Calculated properties

Calculations on Sr₄AsBr₅ in C2/m, No. 12 with BLYP yield a calculated lowest direct bandgap of 2.292 eV.